Pnma CaZrO3(001) on Pm-3m SrZrO3(110) was studied in r²SCAN+rVV10 with HSE06 band edges, where its valence band discontinuity ΔE_v (positive if higher in CaZrO3) equals -0.226 eV and its conduction band discontinuity ΔE_c (positive if higher in CaZrO3) equals 0.558 eV.

orthorhombic CaPtO3(010) on a tetragonal SnO2(100) substrate, lattice match 2 was studied in r²SCAN+rVV10 with HSE06 band edges, where its valence band discontinuity ΔE_v (positive if higher in CaPtO3) equals 1.02 eV and its conduction band discontinuity ΔE_c (positive if higher in CaPtO3) equals 1.27 eV.

Within r²SCAN+rVV10 with HSE06 band edges, monoclinic Y2SiO5(11-1) on an orthorhombic CdP2(010) substrate is found to have a valence band discontinuity ΔE_v (positive if higher in Y2SiO5) of -2.81 eV and a conduction band discontinuity ΔE_c (positive if higher in Y2SiO5) of 1.63 eV.

Ia-3 Ho2O3(100) on 4H SiC(11-20) was studied in r²SCAN+rVV10 with HSE06 band edges (remark: 4f levels left out), where its valence band discontinuity ΔE_v (positive if higher in Ho2O3) equals -1.63 eV and its conduction band discontinuity ΔE_c (positive if higher in Ho2O3) equals 0.766 eV.